## VCoAl (Cmcm)
DFT (PBEsol) results
bulk modulus B: 195 GPa

## yttrium platinum silicide YPt2Si (No. 62)
r2SCAN meta-GGA results
mass per unit volume: 12.07 g/cm³
E_hull (compound itself excluded from the hull): -3 meV atom⁻¹
energy of cohesion: 6.28 eV/atom
electronic density of states at the Fermi level N(EF): 0.37 per eV per atom

## Ni8GeSi7 (No. 2), phosphorus interstitial
r2SCAN meta-GGA results
relaxation volume of one P interstitial: 19.5 Å^3
net spin moment change of the simulation cell after inserting one phosphorus atom: 0.00 μ_B

## Co4Ga3Ge (R3)
r²SCAN, from the Fermi surface results
average Drude plasma frequency: 2.32 eV

## indium aluminum oxide In3AlO6 (No. 148), magnesium interstitial
a hydrogen-like model (on r²SCAN's band mass) results
remark: a hydrogen-like estimate
donor ionisation energy (EC − ED): 0.03 eV
depth of the defect's deepest level from the nearer band edge: 0.12 eV

## titanium germanide TiGe (No. 198)
r2SCAN meta-GGA results
average formation energy E_f for a vacancy set: 1.23 eV

## lithium nickel oxide LiNi2O4 (No. 74)
HSE06 hybrid DFT results
formation energy per atom: -1.24 eV/atom

## sodium lithium cadmium oxide NaLiCdO2 (No. 12)
r2SCAN meta-GGA results
mass per unit volume: 5.00 g/cm³
E_hull (compound itself excluded from the hull): 37 meV atom⁻¹
energy of cohesion: 3.37 eV/atom

## tantalum aluminum boride Ta3AlB8 (No. 191)
r2SCAN meta-GGA results
bulk modulus B: 265 GPa

## PuHgBi2 intermetallic (No. 123)
r2SCAN meta-GGA results
formation energy per atom: -0.41 eV/atom

## SnV2O6 (P42/mnm), transition: Curie
HSE06 fit to orders, Monte Carlo results
HSE06 Curie temperature by total-energy mapping: 12 K

## Dy4Ni3Ir (Pmm2)
r2SCAN meta-GGA results
mass per unit volume: 10.54 g/cm³
E_hull (compound itself excluded from the hull): 25 meV atom⁻¹
electronic density of states at the Fermi level N(EF): 0.69 per eV per atom

## Fe6Ga2Al intermetallic (No. 164)
r2SCAN meta-GGA results
mass per unit volume: 7.47 g/cm³
E_hull (compound itself excluded from the hull): 85 meV atom⁻¹
energy of cohesion: 4.21 eV/atom
electronic density of states at the Fermi level N(EF): 0.91 per eV per atom

## rock-salt GaN (Fm-3m)
HSE06 hybrid DFT results
calculated lowest direct bandgap: 4.14 eV
experiment: GaN (P63mc): band gap = 3.39 eV (300 K)

## GeBrF (No. 62)
r²SCAN+rVV10 results
volume: 22.5 Å^3/atom

## L12 Cu3Al, boron interstitial
r2SCAN meta-GGA results
remark: sensitive to the k-mesh
binding energy of a single interstitial B atom: -1.72 eV

## Bi4O4Se3 (Amm2)
r2SCAN meta-GGA results
mass per unit volume: 8.65 g/cm³
E_hull (compound itself excluded from the hull): 49 meV atom⁻¹
energy of cohesion: 3.46 eV/atom

## La2(CN2)3 (No. 15)
the study of doping limits (r²SCAN+rVV10, against HSE06's band edges) results
p-type doping limit above the VBM: 2.24 eV

## iridium sulfide Ir3S8 (No. 148), (11-20) surface
r²SCAN+rVV10 results
surface energy γ: 1.21 J/m^2

## HfCo4Al intermetallic (No. 216)
r2SCAN meta-GGA results
net spin moment: 0.87 Bohr magnetons per atom

## Sr2ZrSn(BO3)4 (No. 148)
derived from HSE06, and from the study of self-trapping (r²SCAN, with the carrier's self-interaction removed), with any spin-orbit correction results
calculated bandgap with any SOC correction, minus the depth of the electron polaron level: 3.27 eV

## FeBe12 (I4/mmm)
DFT (PBEsol) results
shear modulus G: 140 GPa
Young's modulus: 312 GPa

## gallium chromium selenide GaCrSe3 (No. 62), (103) surface
r2SCAN meta-GGA results
surface energy γ: 0.43 J/m^2

## CrIr2Zn intermetallic (No. 123), (001) surface
r2SCAN meta-GGA results
surface energy γ: 2.04 J/m^2

## scandium vanadium oxide ScV2O6 (No. 8)
r²SCAN+U results
formation energy per atom: -2.81 eV/atom

## Sc6Rh7Al16 intermetallic (No. 225), (111) surface
r²SCAN+rVV10 results
surface energy γ: 1.87 J/m^2

## scandium indium oxide Sc2In4O9 (No. 165)
G0W0 with the Bethe-Salpeter equation (from r²SCAN) results
lowest direct exciton energy (G0W0+BSE): 4.26 eV
calculated exciton binding energy included in the optical gap: 0.23 eV

## LaPdBi2 intermetallic (No. 129), (100) surface
r²SCAN+rVV10 results
surface energy γ: 0.92 J/m^2

## Ti3CrCo2 intermetallic (No. 65)
r2SCAN meta-GGA results
mass per unit volume: 6.40 g/cm³
E_hull (compound itself excluded from the hull): 52 meV atom⁻¹
energy of cohesion: 4.72 eV/atom
electronic density of states at the Fermi level N(EF): 0.77 per eV per atom

## scandium zirconium nitride Sc4ZrN5 (No. 71), oxygen interstitial
r2SCAN meta-GGA results
binding energy of a single interstitial O atom: 0.05 eV
relaxation volume of one O interstitial: 12.4 Å^3
net spin moment change of the simulation cell after inserting one oxygen atom: 0.00 μ_B

## radium vanadium oxide Ra2V3O9 (No. 9)
r²SCAN+U results
bulk modulus B: 80 GPa

## magnesium cadmium zinc sulfide Mg2CdZnS4 (No. 121)
r²SCAN, averaged at 300 K, over all directions results
mean hole effective mass mh*: 1.16 m_e